Calculated properties

EV93 predicts that the (100) facet of MgHg$_2$Se$_3$ [Imm2, #44] (6.5 Å film) has a VBM depth below vacuum of 5.24 eV.

HSE12+SOC gives the (010) facet of LaO$_2$ [Immm, #71] (13.2 Å film) a VBM depth below vacuum of 6.02 eV.

DFT-LDA predicts that a freestanding sheet of Nb$_3$TeCl$_7$ [P-3m1, #164] (1 layer) (remark: doubtful) has a VBM depth below vacuum of 5.65 eV.

r²SCAN gives a neutral Co-on-Se antisite (site 3 of 6) in a sheet of PdCo2Ta4Se12 (38-atom cell) a VBM depth below vacuum of 5.26 eV.

GGA-PBEsol predicts that the (101) facet of scheelite LuVO$_4$ (13.5 Å film) has a VBM depth below vacuum of 6.13 eV.

r²SCAN gives the (010) surface of Ba3MoO6 [C2/m] (9.1 Å film) (remark: doubtful: the cells may differ in a second way, such as a distortion that only some of them made, so their differences needn't come from the stated change) a VBM depth below vacuum of 4.85 eV.

HSE predicts that the (11-20) surface of CsKCd2P2 [P-3m1] (6.6 Å film) has a VBM depth below vacuum of 4.04 eV.

r²SCAN predicts that the (11-20) surface of In4AlP4Sb [Cm] (8.4 Å film) has a VBM depth below vacuum of 5.26 eV.

HSE predicts that the (10-10) surface of ScGaAl2O6 [P-3m1] (8.2 Å film) has a VBM depth below vacuum of 7.22 eV.

r2SCAN+D3(BJ) gives the (100) facet of Rb$_2$NbO$_3$F [I4mm, #107] (8.0 Å film) a VBM depth below vacuum of 4.76 eV.

HISS predicts that the (100) facet of Rb$_2$TiCl$_4$Br$_2$ [I4/mmm, #139] (10.7 Å film) has a VBM depth below vacuum of 8.03 eV.

HISS+SOC gives the (110) facet of NaRaIrH$_6$ [F-43m, #216] (8.4 Å film) (remark: doubtful: the cells may differ in a second way, such as a distortion that only some of them made, so their differences needn't come from the stated change) a VBM depth below vacuum of 5.61 eV.

GGA-PBEsol predicts that the (010) facet of Ba$_2$SiO$_2$S$_2$ [P2$_1$/m, #11] (6.1 Å film) has a VBM depth below vacuum of 5.28 eV.

EV93 predicts that the (11-20) facet of Pb$_2$CdSTe$_2$ [P-3m1, #164] (10.8 Å film) has a VBM depth below vacuum of 4.33 eV.

r2SCAN+D3(BJ) gives a freestanding sheet of Li$_2$PdBr$_6$ [P-31m, #162] (4 layers) a VBM depth below vacuum of 7.33 eV.

DFT-LDA predicts that the (010) facet of Pb$_6$Se$_5$Te [C2/m, #12] (13.1 Å film) has a VBM depth below vacuum of 4.83 eV.

GGA-PBEsol gives the (11-20) facet of TlCoBiCl$_6$ [P312, #149] (10.0 Å film) a VBM depth below vacuum of 5.54 eV.

r2SCAN+D3(BJ) gives a sheet of BSe [R-3m] (4 layers) a VBM depth below vacuum of 5.14 eV.

DFT-LDA predicts that the (100) facet of RbCl$_3$ [P-1, #2] (11.0 Å film) has a VBM depth below vacuum of 6.99 eV.

GGA-PBEsol gives the (11-20) facet of In$_2$Al$_2$NP$_3$ [P3m1, #156] (9.6 Å film) a VBM depth below vacuum of 5.30 eV.

HSE gives the (110) facet of Ga$_2$SnTe [I-42d, #122] (13.1 Å film) a VBM depth below vacuum of 4.75 eV.

rev-vdW-DF2 gives a freestanding sheet of ordered Sn$_{0.5}$Ge$_{0.5}$Se$_{0.625}$Te$_{0.375}$ [Pm, #6] (1 layer) (remark: doubtful) a VBM depth below vacuum of 4.38 eV.

GGA-PBEsol predicts that Br on the I site in a sheet of ZrS$_2$I$_2$ (1 in 12) has a VBM depth below vacuum of 6.06 eV.

HSE predicts that the (11-20) facet of MgCN$_2$ [R-3m, #166] (6.5 Å film) has a VBM depth below vacuum of 6.36 eV.

r2SCAN+rVV10 gives the (010) surface plane of PbN3Br [Pnma] (film thickness 6.3 Å) a VBM depth below vacuum of 6.09 eV.

HSE gives the (100) facet of FeAsO$_4$ [Pmn2$_1$, #31] (11.6 Å film) (remark: not the ground state) a VBM depth below vacuum of 8.90 eV.

rVV10 predicts that a freestanding sheet of AgGaP$_2$S$_6$ [C2, #5] (1 layer) has a VBM depth below vacuum of 5.99 eV.

HSE predicts that the (010) facet of La$_2$S$_3$ [C2/m, #12] (18.9 Å film) has a VBM depth below vacuum of 5.55 eV.

r2SCAN+D3(BJ) gives a freestanding sheet of ordered Hf$_{0.75}$Ti$_{0.25}$S$_{0.75}$Se$_{1.25}$ [Pm, #6] (2 layers) a VBM depth below vacuum of 5.91 eV.

HSE predicts that the (100) facet of ordered In$_{0.4}$Al$_{0.6}$P$_{0.4}$As$_{0.6}$ [C2, #5] (4.5 Å film) has a VBM depth below vacuum of 5.03 eV.

HSE predicts that a freestanding sheet of CrSCl [P3m1, #156] (2 layers) (remark: doubtful) has a VBM depth below vacuum of 7.86 eV.

BEEF-vdW predicts that the (100) facet of FrLiMgTe$_2$ [I-4m2, #119] (13.9 Å film) has a VBM depth below vacuum of 4.89 eV.